copper gallium aluminum selenide (Cu2GaAlSe4) [#82] by PET-OMAD-S+D3(BJ) (machine-learned potential) → V/N 20.7 Å³ per atom
HgZn4Se3Te2 [R3m] by r2SCAN+rVV10 → V/N 25.8 Å³ per atom
magnesium cadmium mercury telluride (Mg2CdHgTe4) [#82] by HSE → second-order elastic constant C13 32.64 GPa, second-order elastic constant C33 50.57 GPa, second-order elastic constant C44 19.69 GPa, Hill-averaged Poisson ratio 0.336, polycrystalline P-wave velocity 3.304 km/s, polycrystalline transverse sound velocity 1.643 km/s
N2 S6 V1 [#146] by SOGGA11 → DOS within ~0.2 eV of EF 0.392 states/eV per atom
HfZr2GeO8 [Cmm2] by GAM (remark: doubtful: it includes the strain energy of another functional's geometry) → formation energy -2.55 eV per atom
Sb4 Se3 [#62], 0.5 GPa by rVV10 (remark: without LO-TO splitting) → highest Γ-point phonon frequency 193 cm^-1
LaPt4Zn [F-43m] by optB88-vdW → DOS within ~0.2 eV of EF 0.362 states/eV per atom
intermetallic Sr2Ag3Al [#8] by r2SCAN+SOC → V/N 25.3 Å³ per atom
yttrium scandium nitride (Y2Sc6N) [#225] by GGA-PBEsol → formation energy -0.34 eV per atom
As1 Cd1 P1 Sn1 [#24] by LDA (remark: without LO-TO splitting) → highest Γ-point phonon frequency 327 cm^-1
calcium indium oxide (CaIn2O4) [#227], ε_biax = -3.6% in the (001) plane by r²SCAN → lowest Γ-point phonon frequency excluding acoustic modes (imaginary reported as negative) 86.25 cm^-1
calcium magnesium selenide (CaMg3Se4) [#8] by MACE-MPA-0 (machine-learned potential) → formation energy -1.38 eV per atom
tin silicide (SnSi7) [#35] by LDA → computed band gap 0.00 eV
intermetallic Ca3MgSc2Ag6 [#107] by PET-OMAD-S (machine-learned potential) → polycrystalline transverse sound velocity 1.946 km/s, Debye characteristic temperature from elastic data 233.6 K
Al2 As3 In4 P3 [#156], 4 GPa by OFR2 → computed smallest valence-to-conduction band gap at the same k-point 1.069 eV
gadolinium aluminum carbide (Gd3AlC) [#221] by r²SCAN (remark: without LO-TO splitting) → highest Γ-point phonon frequency 259 cm^-1